DFT results

1. CuCdAlTe3 (space group Cm): HSE06+D3 volume 28.5 Å³/atom
2. NbTcO4 (space group I41md): DFT (r2SCAN) largest atomic moment 1.03 μB, magnetisation 0.00 T
3. vanadium chromium silicide V₂Cr₃Si (space group Cmcm): DFT (r2SCAN) volume 12.7 Å³/atom
4. niobium oxyphosphate (space group Pnma), (1 0 1) surface plane: DFT (r2SCAN) ionization potential 8.33 eV
5. strontium titanium rhenium oxide Sr₆Ti₉ReO₂₆ (space group P3̄m1): r2SCAN+U formation energy -3.26 eV/atom
6. boron phosphate (space group P4₂/m): r2SCAN+rVV10 shear modulus 20 GPa, Young's modulus 53 GPa
7. sulfoapatite Ba₁₀O₂₄P₆S: DFT (r2SCAN) magnetic moment 0.00 μB/atom
8. Ir2CoGa (space group Fm-3m): DFT (r2SCAN) density 15.98 g/cm³, energy above competing phases 33 meV/atom, cohesive energy 5.64 eV/atom, states at Fermi level 1.02 per eV per atom